| Crystal | Space group | Theory | Directionally averaged Drude plasma energy [eV] |
|---|---|---|---|
| MgAg2Sb | Cmcm, no. 63 | PBEsol, from the Fermi surface | 4.13 |
| YZn5 | P6/mmm, no. 191 | r2SCAN+rVV10, from the Fermi surface | 5.26 |
| Sr5Ag6Te2 | R-3m, no. 166 | r2SCAN+rVV10, from the Fermi surface | 3.67 |
| ScBe12 | I4/mmm | r2SCAN, from the Fermi surface | 5.11 |